DFT results

## Ga$_2$B$_2$N$_3$P (space group Pmm2)
PBE+D3(BJ) results
volume per atom: 11 A^3/atom

## 2H-SiC (space group P6$_3$mc), at 15 GPa
DFT (PBE) results
a-axis length: 3.029 angstrom
c-axis length: 4.968 angstrom
density ρ: 3.374 g/cm³
nearest-neighbor distance averaged over all atoms: 1.854 angstrom
shortest Si–X distance (X in the first shell): 1.854 angstrom
first-shell Si bond distance (max.): 1.867 angstrom
experimental value: SiC (2H (wurtzite), P63mc) at ambient pressure: a = 3.08, c = 5.05 Å; SiC (2H wurtzite, P63mc) at ambient pressure: density 3.2 g/cm³ (single crystal, X-ray density, X-ray diffraction)

## ZnCdSn$_2$O$_6$ (space group Cm), -2.25% uniaxial strain along [001], other dimensions held
DFT (PBE) results
computed direct band gap: 1.055 eV

## ZrNb3N4 (space group R-3m)
DFT (PBE) results
remark: doubtful
density of electronic states g(E) within roughly 0.2 eV on either side of the Fermi level: 0.460 states/eV per atom

## Si$_9$Ge$_3$N$_{16}$ (space group P1)
DFT (PBE) results
m$_e$*: 0.50 m_e

## FeNiSSe (space group Pmm2), -1% biaxial strain in the (001) plane
rev-vdW-DF2 results
volume per atom: 17 A^3/atom

## ZrTiSn2 (space group Pmn21)
DFT-LDA results
volume per atom: 21 A^3/atom

## Ga$_2$SeS, freestanding sheet
DFT (PBEsol) results
computed band gap E$_g$: 2.3 eV